Calculated properties

barium cobalt ruthenium oxide BaCoRuO5 [No. 2] by r²SCAN+U shifted to the HSE06 gap -> calculated absorption onset relative to the band gap 0.50 eV, photon energy hν at the 10 per micron onset of direct absorption 2.36 eV, direct optical absorption coefficient α at λ = 589 nm 0.00 per μm, ideal solar cell efficiency η (thickness L = 0.5 μm, direct absorption) 13.9 %
thallium bismuth indium bromide Tl2BiInBr6 [No. 146] by r²SCAN shifted to the HSE06 gap with spin–orbit coupling -> calculated absorption onset relative to the band gap 0.03 eV, photon energy hν at the 10 per micron onset of direct absorption 2.14 eV, direct optical absorption coefficient α at λ = 589 nm 8.4 per μm, ideal solar cell efficiency η (thickness L = 0.5 μm, direct absorption) 28.0 %
LaTeF [No. 187] by r²SCAN shifted to the HSE06 gap -> calculated absorption onset relative to the band gap 0.06 eV, photon energy hν at the 10 per micron onset of direct absorption 2.73 eV, direct optical absorption coefficient α at λ = 589 nm 3.6 per μm, ideal solar cell efficiency η (thickness L = 0.5 μm, direct absorption) 29.4 %
cesium platinum telluride Cs2PtTe2 [No. 71] by r²SCAN+rVV10 shifted to the HSE06 gap -> calculated absorption onset relative to the band gap 0.65 eV, photon energy hν at the 10 per micron onset of direct absorption 2.79 eV, direct optical absorption coefficient α at λ = 589 nm 0.00 per μm, ideal solar cell efficiency η (thickness L = 0.5 μm, direct absorption) 9.7 %
Sr6N2Te3 [No. 139] by r²SCAN+rVV10 shifted to the HSE06 gap -> calculated absorption onset relative to the band gap 0.17 eV, photon energy hν at the 10 per micron onset of direct absorption 3.08 eV, direct optical absorption coefficient α at λ = 589 nm 2.9 per μm, ideal solar cell efficiency η (thickness L = 0.5 μm, direct absorption) 23.8 %
yttrium copper selenide YCuSe2 [No. 1] by r²SCAN shifted to the HSE06 gap -> calculated absorption onset relative to the band gap 0.66 eV, photon energy hν at the 10 per micron onset of direct absorption 2.70 eV, direct optical absorption coefficient α at λ = 589 nm 0.48 per μm, ideal solar cell efficiency η (thickness L = 0.5 μm, direct absorption) 13.2 %
GeVI4 [No. 12] by r²SCAN+U+rVV10 shifted to the HSE06 gap -> calculated absorption onset relative to the band gap 0.24 eV, photon energy hν at the 10 per micron onset of direct absorption 3.08 eV, direct optical absorption coefficient α at λ = 589 nm 0.00 per μm, ideal solar cell efficiency η (thickness L = 0.5 μm, direct absorption) 6.4 %
gold indium selenide AuIn5Se8 [No. 5] by r²SCAN+rVV10 shifted to the HSE06 gap -> calculated absorption onset relative to the band gap 0.14 eV, photon energy hν at the 10 per micron onset of direct absorption 2.32 eV, direct optical absorption coefficient α at λ = 589 nm 5.9 per μm, ideal solar cell efficiency η (thickness L = 0.5 μm, direct absorption) 21.3 %